Simulation summary

According to r²SCAN, Ca5Pd3 [I4/mcm] has a Pd 4d orbital occupancy per atom of 9.7 and a barycentre of the filled part of the Pd 4d band referenced to the Fermi energy of -2.88 eV.
According to r²SCAN, Mn3Pd2Au intermetallic [#123] has a magnitude of the Mn spin magnetic moment with spin-orbit coupling of 4.14 Bohr magnetons.